{"compound": "β-Si3N4(0001) functionalized with 6.0 NH2 and 6.0 NH per square nanometer", "system": "reaction N-GaMe2* + NH3 + NH3 → N-GaMe(NH2)* + CH4 + NH3 (co-reactant's ligand exchange; following N-H* + GaMe3 → N-GaMe2* + CH4; the grafted Ga is bonded to one N and one NH2 of the surface), 1.50 nm² cell", "method": "r²SCAN+rVV10", "remark": "charges from the smooth valence density", "q_Bader(reacting Ga) at the TS [e]": 1.50, "q_Bader(reacting C) at the TS [e]": -0.40}
{"compound": "α-cristobalite SiO2(101) with 4.9 single silanols per nm²", "system": "reaction O-GaEt2* + O3 → O-GaEt(OOOEt)* (oxidant's insertion; following O-H* + GaEt3 → O-GaEt2* + C2H6; the grafted Ga is bonded to one O and one OH of the surface), 1.63 nm² cell", "method": "r²SCAN+rVV10", "remark": "the saddle covers only a later part of the step", "net Bader charge of the reacting Ga atom at the saddle point [e]": 1.68, "net Bader charge of the reacting C atom at the saddle point [e]": -0.10}
{"compound": "otherwise clean GaSb(110) surface", "system": "reaction C2H5* + H* → C2H6(g) (recombinative desorption) at two top atoms that face each other across a trough (Ga-C2H5 and Sb-H), 1.58 nm² cell", "method": "r²SCAN+rVV10", "net Bader charge of the reacting Ga atom at the saddle point [e]": 0.53, "net Bader charge of the reacting Sb atom at the saddle point [e]": -0.26, "net Bader charge of the reacting H atom at the saddle point [e]": 0.03, "net Bader charge of the reacting C atom at the saddle point [e]": -0.39}
{"compound": "clean GaAs(111)A-2×2", "system": "reaction Al(CH3)3(g) → Al(CH3)2* + CH3* (dissociative adsorption; Al(CH3)2 goes to the As atom and CH3 to the Ga atom) at two bonded surface atoms (bare Ga and bare As), 1.66 nm² cell", "method": "r²SCAN+rVV10", "net Bader charge of the reacting Ga atom at the saddle point [e]": 0.86, "net Bader charge of the reacting As atom at the saddle point [e]": -1.12, "net Bader charge of the reacting Al atom at the saddle point [e]": 2.30, "net Bader charge of the reacting C atom at the saddle point [e]": -0.49}
{"compound": "otherwise clean GaP(110) surface", "system": "reaction H2(g) + CH3* → H* + CH4(g) (exchange with a surface group; the molecule's H atom bonds to the surface group's C atom, and the rest of the molecule stays on the surface) at a surface Ga atom, a neighbouring P bears H, 1.25 nm² cell", "method": "r²SCAN+rVV10", "remark": "charges from the smooth valence density", "q_Bader(reacting Ga) at the TS [e]": 0.96, "q_Bader(reacting C) at the TS [e]": -0.49}